Calculated properties

We ran r2SCAN meta-GGA on an extra N atom in amorphous W36Si14N50 (in one cell, at the most stable site, with nearby atoms Si 1.77, W 2.09, W 2.29, W 2.32 Å away, without zero-point energy) (remark: not checked against measurements; a learned potential made the glass) and found that its absorption energy per atom at the most stable site relative to N<sub>2</sub> gas is -1.98 eV. We ran HSE06 (partly with r²SCAN force constants) + T-matrix and Boltzmann transport on ruthenium on the gallium site (Ru<sub>Ga</sub>) in zinc-blende gallium(III) phosphide (1E20 defects/cc, defect charge +1, free-carrier scattering off) (remark: the same calculation in r2SCAN missed its lab check on dopants that give free carriers; from a small supercell, whose images affect the defect strongly) and found that its lattice thermal conductivity at 300 K with defect scattering from the mass difference only is 81.2 W/m·K.